DFT results

DFT-r2SCAN predicts that LiSi₂ in I4/mcm has a density of states within about 0.2 eV of the Fermi level of 0.317 states/eV per atom. LAK predicts that VAlO₃ in R-3 (-4.5% (0001) biaxial strain) has a density of states within about 0.2 eV of the Fermi level of 0.247 states/eV per atom, a spin polarisation near the Fermi level of 100 % and a largest spin moment on one atom of 1.828 μB. DFT-PBE gives NbMo in Cmmm a density of states within about 0.2 eV of the Fermi level of 0.638 states/eV per atom and a mean Fermi velocity of 7.526 10⁵ m/s. DFT-PBE predicts that PbSnPBi in R3m has a density of states within about 0.2 eV of the Fermi level of 0.413 states/eV per atom. PBE+D3(BJ) gives Ag₂HN in R3m a density of states within about 0.2 eV of the Fermi level of 0.183 states/eV per atom and a mean Fermi velocity of 2.080 10⁵ m/s. DFT-PBE predicts that Hf₂Nb in P-3m1 (1 GPa) has a density of states within about 0.2 eV of the Fermi level of 0.970 states/eV per atom. DFT-r2SCAN gives SrSn2Sb2 in P-3m1 (on the lattice of SrZn2Sb2) a density of states within about 0.2 eV of the Fermi level of 0.339 states/eV per atom. DFT-r2SCAN gives TaGaP in P-62m a density of states within about 0.2 eV of the Fermi level of 0.427 states/eV per atom.